r2SCAN on r2SCAN+rVV10 geometries run on Si2N2O in the amorphous state, one Ar atom, min.-energy site, 1 cell, d(center–nearest atom) = 2.42 Å in pristine glass, min. contact d(Ar···O) = 2.61 Å (remark: not checked against measurements; a learned potential made the glass) finished: solution energy (from the free gas, negative if bound) = 1.13 eV
rev-vdW-DF2 run on reaction TiBr4(g) + 4 SiH2I2(g) → TiSi2(s) + 2 SiI2(g) + 4 HBr(g) + 4 HI(g) (remark: this method missed its lab check, putting depositions too far uphill) finished: electronic reaction energy = 7.97 eV, reaction free energy with each gas at 1 bar (200 °C) = 4.55 eV, reaction free energy with each gas at 1 bar (300 °C) = 3.91 eV, reaction free energy with each gas at 1 bar (400 °C) = 3.28 eV